DFT results

HSE06 predicts that a hydrogen–vacancy defect pair (H$_{\mathrm{i}}$–V$_{\mathrm{N}}$) in zinc-blende boron nitride (charge +1, spin 1/2, about C3v symmetry, nucleus: B with 4 N at 1.55 to 1.56 Å, 3.51 Å from the atom with the most spin, mean of 3 alike) (remark: in a test radical the isotropic part was over 25% off the all-electron value) has an isotropic ¹¹B hyperfine coupling constant of 6.68 MHz and a b(¹¹B) (A∥ = a + 2b) of 0.99 MHz. PBEsol on HSE06 geometries gives B on C's site next to P on C's site in 4H-SiC (P63mc) (4H polytype, charge +1, spin 1/2, on the quasi-cubic site of C and the quasi-cubic site of C, about C1 symmetry, nucleus: B with 4 Si at 1.93 to 2.01 Å, part of the defect and with the most spin) an isotropic ¹¹B hyperfine coupling constant of 10.3 MHz, a b(¹¹B) (A∥ = a + 2b) of 16.7 MHz, a boron-11 quadrupole coupling constant (QCC) of 1.51 MHz and a spin-up minus spin-down electron count in the atom's Voronoi cell of 0.243 electrons. DD-PBE0 on HSE06 geometries gives an oxygen–boron defect pair (ON–BAl) in aluminum nitride (charge 0, spin 1/2, about Cs symmetry, nucleus: B with 3 N at 1.59 to 1.60 Å and 1 Al at 2.46 Å, part of the defect and with the most spin) an isotropic ¹¹B hyperfine coupling constant of 110 MHz, a b(¹¹B) (A∥ = a + 2b) of 33.8 MHz, a boron-11 quadrupole coupling constant (QCC) of -0.06 MHz and a spin-up minus spin-down electron count in the atom's Voronoi cell of 0.487 electrons. r2SCAN on HSE06 geometries gives a boron–aluminum defect pair (BSi–AlSi) in sinoite (disilicon dinitride oxide) (charge 0, spin 1, about C1 symmetry, nucleus: B with 1 O at 1.44 Å and 3 N at 1.54 to 1.66 Å, part of the defect, 1.58 Å from the atom with the most spin) (remark: in a test radical the isotropic part was over 25% off the all-electron value) an isotropic ¹¹B hyperfine coupling constant of -18.2 MHz and a b(¹¹B) (A∥ = a + 2b) of 0.84 MHz.